FrYS4 [P4/nbm]
functional: r2SCAN+rVV10
E_form: -1.44 eV per atom

Ba2CeWO6 [P-1]
functional: r2SCAN+U
E_form: -3.08 eV per atom

InNbS2 [P63/mmc]
functional: DFT-r2SCAN
E_form: -1.04 eV per atom

K4UNp3S8 [R-3m]
functional: r2SCAN+rVV10
E_form: -1.90 eV per atom

MgPuF6 [Fm-3m]
functional: DFT-r2SCAN
E_form: -3.82 eV per atom

Sr8Ag [I4/mmm]
functional: DFT-r2SCAN
E_form: 0.04 eV per atom

Sr2Pa2O5Se2 [I4/mmm]
functional: DFT-r2SCAN
E_form: -3.26 eV per atom

Na2CeSnI8 [P2/m]
functional: r2SCAN+rVV10
E_form: -1.12 eV per atom

Na2CdNiCl6 [R3]
functional: r2SCAN+U
E_form: -1.51 eV per atom

C18H17FO4 [P-1]
functional: r2SCAN+rVV10
E_form: -0.23 eV per atom

CoCl2·4H2O [P21/c]
functional: r2SCAN+U+rVV10
E_form: -1.10 eV per atom
observed: CoCl2(H2O)4 (phase not stated): formation enthalpy -1537 kJ/mol, or -1.062 eV/atom (298.15 K)

Co2VSi [P4/mmm]
functional: DFT-r2SCAN
E_form: -0.31 eV per atom